First-principles data

Crystal  Symmetry  System  Theory  Remark  Result
α-aluminum(III) oxide  R-3c  Mg<sub>Al</sub>-H<sub>i</sub>, charge +1, spin 1/2, about C1 symmetry, nucleus: O with 4 Al at 1.87 to 2.03 Å, 2.46 Å from the atom with the most spin  r2SCAN on HSE06 geometries  this charge is never the stable one  ¹⁷O quadrupolar coupling constant C<sub>Q</sub> -0.97 MHz; Voronoi spin population of the atom 0.149 electrons
monoclinic HfZrO<sub>4</sub> (hafnium zirconate)  Pc  Cu<sub>Hf</sub>, polar orthorhombic phase, Hf and Zr in alternate (001) planes, charge +2, spin 3/2, about C1 symmetry, nucleus: O with 1 Zr at 2.22 Å, 1 Hf at 2.25 Å and 1 O at 2.50 Å, with the most spin  r2SCAN on HSE06 geometries  a lower, rearranged state exists  ¹⁷O quadrupolar coupling constant C<sub>Q</sub> -14.4 MHz; Voronoi spin population of the atom 0.883 electrons
wurtzite ZnO  P63mc  Cu on Zn's site, charge 0, spin 1/2, about Cs symmetry, nucleus: O with 3 Zn at 1.96 to 1.97 Å and 1 Cu at 2.01 Å, 2.01 Å from the atom with the most spin  r2SCAN on HSE06 geometries  its structure isn't quite that of the measured centre  ¹⁷O quadrupolar coupling constant C<sub>Q</sub> 0.75 MHz; Voronoi spin population of the atom 0.032 electrons
zircon (ZrSiO<sub>4</sub>)  -  V<sub>O</sub>, charge -1, spin 1/2, about Cs symmetry, nucleus: O with 1 Si at 1.63 Å and 2 Zr at 2.14 to 2.26 Å, 3.98 Å from the atom with the most spin, mean of 2 alike  r2SCAN on HSE06 geometries  the sign means little, as η is near 1  ¹⁷O quadrupolar coupling constant C<sub>Q</sub> -2.51 MHz